Computed values

* Fm-3m NaI(100) on I4/mmm Li2CN2(101): r²SCAN+rVV10 with HSE06 band edges valence band offset E_v(film) − E_v(substrate) -0.322 eV, conduction band offset E_c(film) − E_c(substrate) -0.772 eV
* orthorhombic PdF4(010)/hexagonal ZnO(10-10) heterojunction: r²SCAN+rVV10 with HSE06 band edges valence band offset E_v(film) − E_v(substrate) -0.815 eV, conduction band offset E_c(film) − E_c(substrate) -0.381 eV
* trigonal MgCl2(0001)/tetragonal ZrO2(101) heterojunction: r²SCAN+rVV10 with HSE06 band edges valence band offset E_v(film) − E_v(substrate) -1.33 eV, conduction band offset E_c(film) − E_c(substrate) -0.0166 eV
* orthorhombic SrSnO3(010)/cubic KZnF3(100) heterojunction: r²SCAN+rVV10 with HSE06 band edges valence band offset E_v(film) − E_v(substrate) 1.70 eV, conduction band offset E_c(film) − E_c(substrate) -1.11 eV
* rhombohedral RbNdSe2(10-14)/rhombohedral Al2O3(11-23) heterojunction: r²SCAN+rVV10 with HSE06 band edges (remark: 4f levels left out) valence band offset E_v(film) − E_v(substrate) 2.32 eV, conduction band offset E_c(film) − E_c(substrate) -3.37 eV
* cubic SrO(100)/orthorhombic LaOS(110) heterojunction: r²SCAN+rVV10 with HSE06 band edges valence band offset E_v(film) − E_v(substrate) -1.34 eV, conduction band offset E_c(film) − E_c(substrate) 0.921 eV
* P-31m SrSb2O6(10-12) on Ia-3 In2O3(100): r²SCAN+rVV10 with HSE06 band edges valence band offset E_v(film) − E_v(substrate) -0.507 eV, conduction band offset E_c(film) − E_c(substrate) 1.75 eV
* orthorhombic ScAlO3(100)/cubic AlAs(110) heterojunction: r²SCAN+rVV10 with HSE06 band edges valence band offset E_v(film) − E_v(substrate) -3.37 eV, conduction band offset E_c(film) − E_c(substrate) 1.19 eV
* orthorhombic MoO3(100)/cubic HgF2(110) heterojunction: r²SCAN+rVV10 with HSE06 band edges valence band offset E_v(film) − E_v(substrate) -1.67 eV, conduction band offset E_c(film) − E_c(substrate) -0.956 eV
* Fm-3m ZrO2(111) on R-3m B6As(0001): r²SCAN+rVV10 with HSE06 band edges valence band offset E_v(film) − E_v(substrate) -2.36 eV, conduction band offset E_c(film) − E_c(substrate) -0.758 eV
* cubic SrTiO3(100)/cubic Cu3NbSe4(100) heterojunction: r²SCAN+rVV10 with HSE06 band edges valence band offset E_v(film) − E_v(substrate) -1.21 eV, conduction band offset E_c(film) − E_c(substrate) -0.0279 eV
* P-3m1 HfSe2(0001) on P41212 TeO2(101), fit 2: r²SCAN+rVV10 with HSE06 band edges valence band offset E_v(film) − E_v(substrate) 1.08 eV, conduction band offset E_c(film) − E_c(substrate) -2.05 eV